Simulation summary

When the reaction TiCl4 → TiCl3* + Cl* (dissociative adsorption) on bare Au(111) (1.16 nm² cell) is calculated with r2SCAN+rVV10, the TS bond length of the Ti–Cl bond that is cleaved is 3.25 Å and the lower limit of the transition-state imaginary frequency is 81 cm-1.